Simulation summary

We ran RPBE + dilute-defect thermodynamics on Al3Zr (space group Pm-3m) (0.2 atomic percent excess aluminum) (remark: the same calculation in r2SCAN missed its lab check on diffusion in compounds) and found that its Q_eff (E_f + Em) for diffusion via Al vacancies at 300 °C is 1.61 eV, its Q_eff (E_f + Em) for diffusion via Zr vacancies at 300 °C is 3.17 eV, its apparent diffusion activation energy at 300 °C, Al antisite–vacancy complex mechanism, formation plus migration is 3.88 eV, its apparent diffusion activation energy at 300 °C, Zr antisite–vacancy complex mechanism, formation plus migration is 3.26 eV, its effective activation energy for diffusion via the Al interstitial at 300 °C (formation + migration) is 3.10 eV and its effective activation energy for diffusion via the Zr interstitial at 300 °C (formation + migration) is 5.58 eV.

When a Hf atom (bonded to 7 O at 2.00 to 2.27 Å; 5.2 Å into the monoclinic HfO2(010) from the electrode's outer plane) in a stack of monoclinic HfO2(010) between Pt(111) electrodes is calculated with r2SCAN ΔSCF (remark: atoms' shifts narrowly missed their lab check; one small model of the interface; the oxide's binding energies are probably too high), the Hf 4f binding-energy shift from gaseous HfF4 (Fermi-level reference for the solid, vacuum-level reference for the gas) is -8.89 eV.

When the 180° ferroelectric domain wall parallel to (100) in the polar orthorhombic (Pca2_1) phase of ZrO2 (+1.5% a-axis and 0% b-axis strain transverse to the polar axis, tetragonal pattern maintained, polar layers in registry) is calculated with DFT-r2SCAN (remark: not checked against measurements), the γDW is 185.6 mJ/m², the domain-wall migration barrier for a one-step shift of the whole wall, with O staying in its cation tetrahedron is 72.7 mJ/m² and the polarization change across the domain wall, O staying in its cation tetrahedron is 95.9 μC/cm2.

We ran DFT (LDA) on wurtzite GaN doped with 8.33% Sc on the cation sites ((0001)-oriented film at +1% biaxial strain, single Ga44Sc4N48 special quasirandom structure) (remark: the same calculation in r2SCAN+rVV10 missed its lab check) and found that its high-frequency dielectric constant perpendicular to the c axis is 5.86 and its extraordinary component of the high-frequency dielectric tensor, E ∥ c is 5.98.

When a Zn atom (bonded to 4 O; 3.08 Å from the defect) at an O vacancy holding one H (charge -1; as H on metal; the missing O was bonded to 1 In, 1 Ga and 1 Zn; nearest metals Ga at 1.4 Å, In at 1.8 Å, Zn at 2.2 Å, In at 3.2 Å and Zn at 3.3 Å) in amorphous In-Ga-Zn oxide (In:Ga:Zn = 4:2:3) is calculated with DFT-r2SCAN (remark: not checked against measurements; a learned potential made the glass; it may ionize in a larger cell; metals trap two of the electrons, and in HSE06 such forms are almost never as stable as charge +1; without the cell's charged background, about 0.2 eV higher per unit of positive charge; with the core hole its sign may differ), the Zn 1s XPS binding energy shift (initial-state approximation) referenced to the mean of all Zn sites in the defect-free film is 0.41 eV and the Zn 1s binding energy shift in the initial-state approximation, relative to the same atom without the defect is 0.05 eV.

When an isolated N⁰–Cr⁰ atom pair (classical trajectories on the repulsive branch of the lowest potential curve found, at the stated c.m. energy) is calculated with scalar-relativistic MP2 (remark: not checked against measurements), the transport cross section at 100 eV is 1.87 Å², the transport cross section at 300 eV is 1.13 Å², the transport cross section at 1000 eV is 0.535 Å² and the transport cross section at 3000 eV is 0.219 Å².

When the reaction Si-O + NH3 → Si-NH2 + H-O of one molecule with one Si-O bond in Si36O75H6 model of amorphous SiO2 with a 1:6 OH-to-Si ratio (site selected as typical, Si–O distance 1.62 Å, first shell of 4 O for the attacked Si and 2 Si for the leaving O, Si–O–Si = 137°) is calculated with r2SCAN+rVV10 (remark: not checked against measurements; the glass is a bond-switching model), the energy of the molecular precursor state relative to the gas-phase molecule plus the empty glass is -0.21 eV.

When an O atom (bonded to 1 Ga and 3 Zn at 1.85 to 2.07 Å) in a-Ga-Zn-O (cation ratio Ga:Zn = 1:2) (defect-free, melt-quenched sample 1) is calculated with DFT-r2SCAN (remark: such values missed their lab check; a learned potential made the glass), the nuclear quadrupole coupling constant C_Q of ¹⁷O is -2.35 MHz and the asymmetry parameter of the nuclear quadrupole interaction is 0.31.

We ran CCSD(T)//PBE0-D3(BJ) on the gas-phase reaction Co(acac)(C4H6) → Co(acac) + butadiene (C4H6: butadiene, acac: acetylacetonato) (remark: not checked against measurements; a ground state's spin is unsure; a large T1 diagnostic; the program warned about an electronic state) and found that its bond strength as the dissociation enthalpy at T = 298 K is 253.9 kJ/mol.

We ran HSE06 + Boltzmann transport with a constant relaxation time on Ti3B4 (space group Immm) (r2SCAN-relaxed structure, a < b < c) (remark: the same calculation in r2SCAN missed its lab check on Hall coefficients for a constant mean free path; so anisotropic that a polycrystal's value can lie far from the mean) and found that its low-field Hall coefficient R0 for H ∥ a at T = 295 K is 1.96 ×10⁻¹⁰ m³/C, its weak-field ordinary Hall coefficient at 295 K with the magnetic field along the b axis is 0.478 ×10⁻¹⁰ m³/C, its low-field ordinary Hall coefficient RH at 295 K for B ∥ c is -0.201 ×10⁻¹⁰ m³/C and its low-field ordinary Hall constant at 295 K, averaged over field directions (positive if hole-like) is 0.745 ×10⁻¹⁰ m³/C.

We ran PBEsol + Landauer transport on the Σ5 (430)/(100)[001] asymmetric tilt grain boundary in bcc Nb (remark: the same calculation in r2SCAN missed its lab check; may depend on the cell's size) and found that its resistance–area product (RA) is 0.595 fΩ m², its average probability that an electron coming from the (430) grain is reflected is 52.7 %, its average probability that an electron coming from the (100) grain is reflected is 54.0 % and its area-normalised Landauer conductance, G/A is 0.8962 ×10¹⁵ S/m².

We ran RPBE//r2SCAN+rVV10 on the ligand transfer O* + NbF5 → O-NbF4* + F*, which hands F to a top Hf atom (originally bonded to 6 O) on clean monoclinic HfO2(-111) surface (periodic surface cell, 1.31 nm² in area) (remark: not checked against measurements; a higher saddle may lie on the way) and found that its ΔE‡ relative to the adsorbed state is 0.45 eV, its transition state energy with respect to the separated reactants is -1.27 eV and its energy barrier for the back reaction is 0.11 eV.

When an O atom (bonded to 4 Zn; to 3 Zn without the defect; 2.48 Å from the defect) at interstitial H (charge +1; as a hydroxyl; nearest metals Zn at 2.4 Å, Zn at 2.6 Å, Zn at 2.6 Å, Zn at 2.6 Å and Zn at 2.7 Å) in a-Ga-Zn-O (cation ratio Ga:Zn = 1:5) is calculated with LAK on r2SCAN geometries (remark: such values missed their lab check; a learned potential made the glass), the nuclear quadrupole coupling constant C_Q of ¹⁷O is -2.96 MHz.

When the reaction Al(HCOO)2* + F* → Al vacancy + AlF(HCOO)2(g) at a top Al atom (originally bonded to 5 F) on amorphous form of AlF3 (periodic surface cell, 1.39 nm² in area) is calculated with RPBE//r2SCAN+rVV10 (remark: not checked against measurements; a state may be metastable; one site of one small amorphous model), the energy cost of releasing the etch product from the surface into the gas phase is 2.05 eV.

We ran ωB97M-V//r2SCAN+rVV10 on the reaction Zr(acac)* + 3 F* → ZrF3(acac)(g) at the added Zr atom (originally bonded to 6 F) on β-ZrF4(100) with one added ZrF4 unit (periodic surface cell, 1.54 nm² in area) (remark: not checked against measurements) and found that its energy cost of releasing the etch product from the surface into the gas phase is 2.68 eV.

When interstitial Al in Al4Ca (space group I4/mmm) is calculated with RPBE (remark: the same calculation in r2SCAN missed its lab check on diffusion in compounds), the migration barrier in the basal plane is 0.39 eV, the sum of defect formation energy and basal-plane migration barrier, stoichiometric crystal at 300 °C is 2.11 eV, the migration barrier along c is 0.60 eV and the c-axis diffusion activation energy Q, E_f + Em, stoichiometric composition at 300 °C is 2.32 eV.

When an isolated Y⁰–Re⁰ atom pair (state: lowest found, energy reference: free atoms) is calculated with scalar-relativistic LDA (remark: not checked against measurements; lacks spin-orbit coupling, which matters here), the potential energy of interaction with the atoms 1.8 Å apart is -0.934 eV, the potential energy of interaction with the atoms 2 Å apart is -3.474 eV and the potential energy of interaction with the atoms 2.2 Å apart is -4.275 eV.

When SiHN(C(CH3)(NCH3))(CH3)* → Me-amd* + SiH* on the Ni(111) surface (Me-amd: N,N'-dimethylacetamidinate) is calculated with RPBE//rev-vdW-DF2, the activation energy (Ea) relative to the adsorbed reactant state is 0.21 eV.

We ran r2SCAN-D4//ωB97X-D3(BJ) on the gas-phase ion-pair formation e⁻ + GaMe2(vinyl) → GaMe2⁺ + C2H3⁻ + e⁻ (remark: not checked against measurements) and found that its thermodynamic energy threshold E_thr at 0 K is 8.89 eV.

We ran HSE06-D3(BJ)//r2SCAN+rVV10 on the ligand transfer F* + SiHCl(CH3)2 → Cl* + SiHF(CH3)2, which hands Cl to a top In atom (originally bonded to 3 O and 3 F) on In2O3(111) (bixbyite, Ia-3, fluorinated surface, 3.4 F/nm²) (periodic surface cell, 1.78 nm² in area) (remark: not checked against measurements) and found that its pre-reaction adsorption energy, negative for a bound state is -0.56 eV, its ΔEr from isolated reactants to desorbed products is -0.87 eV, its reaction energy from the separated reactants to the adsorbed products, before desorption is -1.49 eV and its energy change on desorption of the gaseous product is 0.62 eV.

When an O atom (in OH; bonded to H, and to Ti of the surface; donating an H bond to O; one of 2 alike) of reacted H2O2 (split into 2 × OH (on Ti)) on clean TiN(100) (coverage 0.86 × 10¹⁴ cm⁻²) is calculated with r2SCAN on r2SCAN+rVV10 geometries (remark: other products may be lower), the ground-state Bader charge of O is -1.25 e, the Bader charge on O in the core-hole state, including the charge of the hole is -0.82 e, the adsorbate's uptake of Bader electrons in response to core ionisation (overstates the charge transfer) is 0.48 and the range of initial-state O 1s core-level shifts among like atoms (max − min) is 0.27 eV.

When an O atom (neighbours Zn at 2.08 Å (which has 4 O), In at 2.11 Å (6 O), In at 2.16 Å (5 O), Zn at 2.38 Å (5 O); 2.33 Å from the defect) at interstitial H (charge 0; as H on metal; nearest metals Zn at 1.7 Å, In at 2.5 Å, In at 2.7 Å, Zn at 2.9 Å and In at 3.1 Å) in amorphous In-Ga-Zn-O (In:Ga:Zn = 4:1:1) is calculated with DFT-r2SCAN (remark: a learned potential made the glass; the structure isn't a minimum in HSE06; this form is never the stable one in HSE06), the spin-up minus spin-down s-electron count in the atomic PAW sphere is 0.005 electrons and the p-orbital spin population in the atom's PAW sphere is 0.144 electrons.

We ran scalar-relativistic PBE0 on an isolated Li⁰–F⁰ atom pair (classical trajectories on the repulsive branch of the lowest potential curve found, at the stated c.m. energy) (remark: not checked against measurements) and found that its transport cross section at 100 eV is 0.959 Å², its transport cross section at 300 eV is 0.392 Å², its transport cross section at 1000 eV is 0.135 Å² and its transport cross section at 3000 eV is 0.0403 Å².

We ran optB88-vdW//r2SCAN+rVV10 on the reaction [C6H6N]* + MoOF4 → F* + [C6H6N]MoOF3 at a full inhibitor layer of aniline (bound by aniline + OH* → C6H6N* + H2O; 4.5 per nm²), less one molecule per cell, on amorphous Al2O3 with 7.2 OH per 100 Å² of surface (1.11 nm² of surface per supercell) (remark: not checked against measurements; in the adsorbed product the ligand only bridges to the surface; its electronic state is in doubt; one patch of a glass that a learned potential made; the slab has a lower form) and found that its E(adsorbed products) − E(separated reactants) is -0.51 eV.